Calculated properties

## BaCu6Al5 (I-42d, tetragonal)
r2SCAN results
bulk modulus: 98 GPa

## Ba2Pt3 (Cmce, orthorhombic)
r2SCAN+rVV10 results
bulk modulus: 82 GPa

## LiScRuTe (F-43m, cubic)
r2SCAN results
bulk modulus: 119 GPa

## HfMo6S14I4Br2Cl6 (C2, monoclinic)
r2SCAN+D4 results
bulk modulus: 22 GPa

## ZnAlSbTe (Pca21)
r2SCAN+rVV10 results
bulk modulus: 53 GPa

## Rb2MgO2 (Ibam, orthorhombic)
r2SCAN+rVV10 results
bulk modulus: 47 GPa

## Ni19FeO20 (P-1, triclinic)
r2SCAN+U results
bulk modulus: 211 GPa

## CuMg(OH)4 (P21/c, monoclinic)
r2SCAN+U+rVV10 results
bulk modulus: 65 GPa

## HgPdO2 (P21/c, monoclinic)
r2SCAN+rVV10 results
bulk modulus: 88 GPa

## Ti4Pd20AgAu11In4 (P2)
r2SCAN results
bulk modulus: 166 GPa

## SiTe2 (P21/c)
r2SCAN+rVV10 results
bulk modulus: 13 GPa

## Pd2SnGe (P21/m, monoclinic)
r2SCAN results
bulk modulus: 118 GPa

## Al5Si4C4N5 (Cmc21, orthorhombic)
r2SCAN+rVV10 results
bulk modulus: 220 GPa

## Ti7N9 (P4/mmm, tetragonal)
r2SCAN results
bulk modulus: 235 GPa

## Zr4Pd3CuSn4 (P-43m)
r2SCAN results
bulk modulus: 125 GPa

## Fe2Ga3 (P-3m1, trigonal)
r2SCAN results
bulk modulus: 108 GPa

## B2 TiRe
PBEsol results
bulk modulus: 246 GPa

## Ge17Se2 (R-3m)
r2SCAN+rVV10 results
bulk modulus: 70 GPa

## BaHfSi3O9 (P321, trigonal)
r2SCAN results
bulk modulus: 72 GPa

## Cs2K5Mo3O13 (P2/c)
r2SCAN+U results
bulk modulus: 21 GPa

## LiMgTiSbO6 (R3, rhombohedral)
r2SCAN results
bulk modulus: 129 GPa

## NiAs2O6 (P-31m)
r2SCAN results
bulk modulus: 177 GPa

## NiZnSb (Pnma, orthorhombic)
r2SCAN results
bulk modulus: 100 GPa

## Cu6WSiSe8 (F-43m, cubic)
r2SCAN+rVV10 results
bulk modulus: 60 GPa